Compound & Symmetry & System & Functional & Atomic volume [A^3/atom] \\
\hline
Ta2WSnS8 & #8 & at 4 GPa & rev-vdW-DF2 & 18.5 \\
C2H2Cl4 & #14 & - & r2SCAN+D3(BJ) & 17.8 \\